crystal, symmetry, theory, result
HfNb2VN4, P3m1, DFT-HSE06, "near-Fermi-level density of states (DOS, window half-width ≈ 0.2 eV) 0.171 states/eV per atom"
Mn2RhB2, "Cmmm, No. 65", DFT-PBEsol, aggregate compressional wave velocity VP 7.289 km/s; transverse sound velocity vt of the polycrystalline aggregate 4.061 km/s; Debye temperature from elastic constants 640.1 K